Calculated properties

[r²SCAN+rVV10] pristine cubic TaN(100), distorted, reaction EtOH → OEt* + H* (by O-H scission, on the surface's metal atoms; EtOH = ethanol), lateral cell area: 1.54 nm² (remark: this method missed its lab check on barriers; a structure isn't fully relaxed; the ideal slab's distortion is peculiar to this cell): activation barrier relative to the adsorbed state = 0.82 eV, ETS relative to the separated reactants = -0.48 eV